Calculated properties

DFT-PBEsol run on AgBi3O4Br2 (Amm2), Pb atom occupying a Bi lattice site (site 2 of 3), on 1 of 9 sublattice sites (remark: doubtful: it relaxed to a cell whose proportions differ from the given one's by over 8%) finished: substitution energy E_sub = 1.04 eV
r²SCAN-L run on Pt7AlGe2 (I4/mmm), Sb atom occupying a Ge lattice site, on 1 of 6 sublattice sites (remark: doubtful: it includes the strain energy of another functional's geometry) finished: substitution energy E_sub = 0.28 eV
DFT (LDA) run on Ti2V2GeSi (P4mm), Hf atom occupying a vanadium lattice site, on 1 of 8 sublattice sites (remark: doubtful: it includes the strain energy of another functional's geometry) finished: substitution energy E_sub = 0.74 eV
DFT-HSE06 run on TiTa2C2 (C2/c), O atom occupying a C lattice site, on 1 of 12 sublattice sites finished: substitution energy E_sub = -2.01 eV
DFT-r2SCAN run on Y3Rh9Sn3Si2 (P-62m), Sc substituting for Y, 1 in 6 finished: substitution energy E_sub = 0.20 eV
DFT-r2SCAN run on LaSbP2 (Cm), Sr atom occupying a La lattice site, on 1 of 9 sublattice sites finished: substitution energy E_sub = 1.48 eV
r²SCAN+SOC run on ZrTiTa2N4 (Pmm2), Mo atom occupying a Ti lattice site, on 1 of 4 sublattice sites finished: substitution energy E_sub = 2.81 eV
PET-OMAD-S (machine-learned potential) run on CdHg3Zn4Te8 (Pmm2), In atom occupying a Hg lattice site (site 2 of 2), on 1 of 6 sublattice sites finished: substitution energy E_sub = -0.22 eV
optB86b-vdW run on stannite-type Cu2ZnSnS4, W atom occupying a Sn lattice site, on 1 of 5 sublattice sites (remark: doubtful: it includes the strain energy of another functional's geometry) finished: substitution energy E_sub = 1.45 eV
BLYP run on D019 Mn3Ga (P6_3/mmc), W atom occupying a Ga lattice site, on 1 of 6 sublattice sites (remark: not the ground state; doubtful: it includes the strain energy of another functional's geometry) finished: substitution energy E_sub = 0.78 eV
DFT (LDA) run on orthorhombic MgGeN2 (Pna2_1), Ti atom occupying a Ge lattice site, on 1 of 8 sublattice sites (remark: doubtful: it includes the strain energy of another functional's geometry) finished: substitution energy E_sub = -2.54 eV
DFT-HSE06 run on Ba2PdCuN (P4/mmm), Cl atom occupying a N lattice site, on 1 of 6 sublattice sites finished: substitution energy E_sub = -1.49 eV
WC run on WMoSeTe3, S atom occupying a Te lattice site (site 1 of 3) in a sheet, on 1 of 18 sublattice sites (remark: doubtful: it includes the strain energy of another functional's geometry) finished: substitution energy E_sub = -1.16 eV
GAM run on CdZnO2 (Cmmm), In atom occupying a Cd lattice site, on 1 of 8 sublattice sites (remark: doubtful: it includes the strain energy of another functional's geometry) finished: substitution energy E_sub = -0.73 eV
DFT-PBEsol run on In4Ga2As5Sb (P2), Al atom occupying an In lattice site, on 1 of 8 sublattice sites finished: substitution energy E_sub = -0.37 eV
DFT (LDA) run on Sn3Ge3Si2 (Pm), P atom occupying a Sn lattice site (next to 2 Ge, 1 Si and 1 Sn), on 1 of 12 sublattice sites (remark: doubtful: it includes the strain energy of another functional's geometry) finished: substitution energy E_sub = 0.05 eV
DFT-PBEsol run on karrooite (MgTi2O5) (Cmcm), Co atom occupying a Ti lattice site, on 1 of 12 sublattice sites (remark: doubtful) finished: substitution energy E_sub = 7.61 eV
DFT-HSE06 run on Ta3B4 (Immm), Sr substituting for Ta (7-fold site), 1 in 15 (remark: doubtful: it includes the strain energy of another functional's geometry) finished: substitution energy E_sub = 5.87 eV
DFT (LDA) run on hexagonal Y2O3 (P-3m1), W atom occupying an Y lattice site, on 1 of 18 sublattice sites (remark: doubtful: it includes the strain energy of another functional's geometry) finished: substitution energy E_sub = 7.72 eV
optPBE-vdW run on PdPtGe (P63mc), Al substituting for Ge, 1 in 12 (remark: doubtful: it includes the strain energy of another functional's geometry) finished: substitution energy E_sub = -1.15 eV
MS-B86bl run on Y2TeS (P6_3/mmc), Se atom occupying a S lattice site, on 1 of 8 sublattice sites (remark: doubtful: it includes the strain energy of another functional's geometry) finished: substitution energy E_sub = 0.45 eV
PET-OMat-S (machine-learned potential) run on Hf3NbS8 (P-3m1), P substituting for S (site 3 of 4), 1 in 24 (remark: doubtful: it includes the strain energy of another functional's geometry) finished: substitution energy E_sub = 2.64 eV
DFT-HSE06 run on YIrAl4Si2 (P4/mmm), Pd substituting for Ir, 1 in 4 (remark: doubtful: it includes the strain energy of another functional's geometry) finished: substitution energy E_sub = 1.03 eV
DFT-r2SCAN run on Ga2Al6N7P (P3m1), Mg substituting for Al (site 6 of 6), 1 in 18 finished: substitution energy E_sub = 0.06 eV
DFT-PBEsol run on orthorhombic MgSiN2 (Pna2_1), Be atom occupying a Mg lattice site, on 1 of 8 sublattice sites (remark: doubtful: the cell isn't fully relaxed) finished: substitution energy E_sub = 0.49 eV
PET-MAD-S 1.6 (machine-learned potential) run on Ta2GaC MAX phase (P6_3/mmc), Li atom occupying a Ta lattice site, on 1 of 16 sublattice sites finished: substitution energy E_sub = 1.06 eV
DFT-r2SCAN run on CrPt2Pd (P4/mmm), Ni atom occupying a Cr lattice site, on 1 of 8 sublattice sites finished: substitution energy E_sub = 1.12 eV
HSE06+D3(BJ) run on Sc2BiSbTe6 (P1), Cd atom occupying a Sc lattice site (site 2 of 2), on 1 of 6 sublattice sites (remark: doubtful: it includes the strain energy of another functional's geometry) finished: substitution energy E_sub = 3.43 eV
rVV10 run on HfS3 (P21/m), Bi substituting for S (site 3 of 3), 1 in 24 finished: substitution energy E_sub = 4.30 eV
PET-OMat-S (machine-learned potential) run on Ca2AuGa (Fm-3m), Si atom occupying a Ga lattice site, on 1 of 8 sublattice sites finished: substitution energy E_sub = 0.07 eV
PET-OMat-S (machine-learned potential) run on VSn4S3Se7 (P3m1), In substituting for Sn (site 2 of 4), 1 in 12 (remark: doubtful: it includes the strain energy of another functional's geometry) finished: substitution energy E_sub = 0.36 eV
DFT-r2SCAN run on tetragonal SrTiO3, Pd atom occupying a Ti lattice site, on 1 of 8 sublattice sites finished: substitution energy E_sub = 9.07 eV